Task: estimate the ωB97M-V//r²SCAN+rVV10 result for the reaction N-H* + MoO2Cl2 → N-MoO2Cl* + HCl on aminated monoclinic HfO2(001) surface with 3.8 NH2 and 3.8 OH groups per nm² (all in bridging sites) (surface cell area 1.06 nm²) (remark: r2SCAN+rVV10 missed its lab check on barriers; a higher saddle may lie on the way; the slab has a lower form).
Answer: activation energy E_a referenced to the adsorbed state 1.15 eV and E_TS − E(separated reactants) -0.86 eV

Task: estimate the transition-state theory on r²SCAN+rVV10 result for the reaction [C7H8N]* + MoO2Cl2 → Cl* + [C7H8N]MoO2Cl at a full inhibitor layer of p-toluidine (bound by toluidine → C7H8N* + ½ H2; 5.6 per nm²), less one molecule per cell, on bare TiN(100) (1.78 nm² cell, gas at 10 Pa) (remark: not checked against measurements; from a constrained structure, not a true saddle; in the adsorbed product the ligand only bridges to the surface; the top may be a constrained point on the way into the layer; with estimated vibrations).
Answer: log10 of the site-normalized net reaction rate in s⁻¹ at 250 °C, with competing channels neglected -15.6, log10 of the site-normalized net reaction rate in s⁻¹ at 400 °C, with competing channels neglected -12.5 and log10 of the site-normalized net reaction rate in s⁻¹ at 550 °C, with competing channels neglected -10.5